{"formula": "Si-C scission in Si(OH)3-CH2F by H3O⁺-mediated hydrolysis in water, modelling a low-k film before or after plasma exposure", "case": "3 additional explicit water molecules, 1 M etchant, associative mechanism", "xc": "PBE0-D3(BJ)/SMD//B3LYP-D4", "remark": "this method missed its lab check; probably too high, as the hydronium must stay beside the bond", "ΔG‡ at 25 °C (maximum rise in G from the reactants or any prior minimum) [kJ mol⁻¹]": 189.7, "log10 of the Eyring rate constant per bond (s⁻¹) at 25 °C and 1 M etchant": -20.4}
{"formula": "wet-etch step in which aqueous F⁻ together with NH4⁺ breaks the Si-N bond of Si(CH3)2(NH2)-NHSiH3 (cluster model for SiCN)", "case": "3 extra explicit H2O, [preassociated etchant] = 1 M, associative alternative to the lowest-energy path found", "xc": "r²SCAN-D4/SMD//B3LYP-D4", "remark": "this method missed its lab check; ωB97M-V's Si-N barriers are far below those from measured etch rates", "ΔG‡ at 25 °C (maximum rise in G from the reactants or any prior minimum) [kJ mol⁻¹]": 76.4}
{"formula": "H2O2-induced Ge–Ge bond oxidation in a GeH2(GeH3)-GeH3 cluster modeling elemental Ge under aqueous conditions", "case": "no supplementary explicit waters, 1 mol·L⁻¹ etchant, one-step oxidation pathway", "xc": "r²SCAN-D4/SMD//B3LYP-D4", "remark": "this method missed its lab check; a closed shell was kept, though an open one is lower; B3LYP-D4 and ωB97M-V disagree, so the saddle may be misplaced; ωB97M-V's barriers for Ge and SiGe are far above those from measured etch rates", "ΔG‡ at 25 °C (maximum rise in G from the reactants or any prior minimum) [kJ mol⁻¹]": 114.3, "log10 of the Eyring rate constant per bond (s⁻¹) at 25 °C and 1 M etchant": -7.2}
{"formula": "Si-N bond breaking by H2O, with assistance from H3PO4, in the water-solvated Si(OH)3-NHSi(CH3)3 cluster model of SiCN", "case": "3 additional explicit water molecules, 1 M etchant, associative mechanism", "xc": "PBE0-D3(BJ)/SMD//B3LYP-D4", "remark": "this method missed its lab check; ωB97M-V's Si-N barriers are far below those from measured etch rates", "ΔG‡ at 25 °C (maximum rise in G from the reactants or any prior minimum) [kJ mol⁻¹]": 43.8, "log10 of the Eyring rate constant per bond (s⁻¹) at 25 °C and 1 M etchant": 5.1}
{"formula": "the aqueous cleavage of the Sn-O bond of Sn(OH)3-OSn(OH)3 (a cluster model of SnO2) by H3PO4", "case": "1 further explicit water, etchant at 1 mol/L, a path on which the metal first binds the new group", "xc": "ωB97M-V/SMD//B3LYP-D4", "remark": "this method missed its lab check; rough, as its top isn't a saddle; the metal has fewer neighbors than in many solids, so may react far more easily than its film; the metal may hold too few waters; ωB97M-V's barriers on metals are below measured ones; forms with a further bridge, which can be much lower, were left out", "ΔG‡ at 25 °C (maximum rise in G from the reactants or any prior on- or off-path minimum) [kJ mol⁻¹]": 48.4, "log10 of the Eyring rate constant per bond (s⁻¹) at 25 °C and 1 M etchant": 4.3}
{"formula": "wet chemical oxidation of the Ge-Si bond in SiGe (cluster model Ge(SiH3)(OH)F-SiH3) by HO2⁻ in water", "case": "microsolvated by 3 additional H2O, etchant at 1 M, multistep oxidative route, not the lowest identified", "xc": "LC-ωPBE-D3(BJ)/SMD//B3LYP-D4", "remark": "this method missed its lab check; rough, as a constrained structure stands in for a saddle; ωB97M-V's barriers for Ge and SiGe are far above those from measured etch rates", "ΔG‡ at 25 °C (maximum rise in G from the reactants or any prior minimum) [kJ mol⁻¹]": 59.5}
{"formula": "splitting of Si(OSiH3)(SiH3)2-SiH3 (a cluster standing in for silicon buried under its native oxide film) at its Si-Si bond by OH⁻ dissolved in water", "case": "3 additional explicit water molecules, 1 M etchant, associative mechanism", "xc": "LC-ωPBE-D3(BJ)/SMD//B3LYP-D4", "remark": "this method missed its lab check", "ΔG‡ at 25 °C (maximum rise in G from the reactants or any prior minimum) [kJ mol⁻¹]": 41.8, "log10 of the Eyring rate constant per bond (s⁻¹) at 25 °C and 1 M etchant": 5.5}
{"formula": "aq. Br2 oxidation of Cd(OH)(H2O)2-TeH (Cd-Te bond, CdTe cluster model)", "case": "multistep oxidation in 1 M etchant with 3 extra explicit solvent waters", "xc": "PBE0-D3(BJ)/SMD//B3LYP-D4", "remark": "this method missed its lab check; rough, as its top isn't a saddle; the metal has fewer neighbors than in many solids, so may react far more easily than its film; the metal may hold too few waters; ωB97M-V's barriers on metals are below measured ones", "ΔG‡ at 25 °C (maximum rise in G from the reactants or any prior minimum) [kJ mol⁻¹]": 12.9, "log10 of the Eyring rate constant per bond (s⁻¹) at 25 °C and 1 M etchant": 10.5}
{"formula": "SiF3–OSiH3 + H2O (aqueous Si–O cleavage, SiO2 cluster model)", "case": "extra explicit H2O: 4, medium: pure water, mechanism: associative", "xc": "DLPNO-CCSD(T)/CBS//B3LYP-D4 plus ωB97M-V/SMD solvation", "remark": "this method missed its lab check", "ΔG‡ at 25 °C (maximum rise in G from the reactants or any prior minimum) [kJ mol⁻¹]": 40.8, "log10 of the Eyring rate constant per bond (s⁻¹) in pure water at 25 °C": 5.6}
{"formula": "the aqueous cleavage of the Ti-N bond of TiF3-NH2 (a cluster model of the oxidised surface of a nitride of Ti) by HCl", "case": "3 further explicit waters, etchant at 1 mol/L, its parts already together, a path on which the metal first binds the new group", "xc": "LC-ωPBE-D3(BJ)/SMD//B3LYP-D4", "remark": "this method missed its lab check; the metal has fewer neighbors than in many solids, so may react far more easily than its film; the metal may hold too few waters; ωB97M-V's barriers on metals are below measured ones", "ΔG‡ at 25 °C (maximum rise in G from the reactants or any prior minimum) [kJ mol⁻¹]": 65.4, "log10 of the reaction rate per bond in 1/s from the Eyring equation at 25 °C with the preassociated etchant complex at 1 M": 1.3}
{"formula": "Si(OH)3-OAl(OH)3⁻ Si-O bond cleaved by H3PO4 in water (cluster model of Al silicate)", "case": "3 additional explicit water molecules, 1 M etchant, associative pathway, not the lowest path found", "xc": "r²SCAN-D4/SMD//B3LYP-D4", "remark": "this method missed its lab check; the metal has fewer neighbors than in many solids, so may react far more easily than its film; the metal may hold too few waters; forms with a further bridge, which can be much lower, were left out", "ΔG‡ at 25 °C (maximum rise in G from the reactants or any prior minimum) [kJ mol⁻¹]": 78.6}
{"formula": "Si-Ge bond breaking by H2O, with assistance from NH3, in the water-solvated Si(OH)3-GeH3 cluster model of SiGe", "case": "3 additional explicit water molecules, 1 M etchant, associative pathway, not the lowest path found", "xc": "PBE0-D3(BJ)/SMD//B3LYP-D4", "remark": "this method missed its lab check; ωB97M-V's barriers for Ge and SiGe are far above those from measured etch rates", "ΔG‡ at 25 °C (maximum rise in G from the reactants or any prior minimum) [kJ mol⁻¹]": 59.2}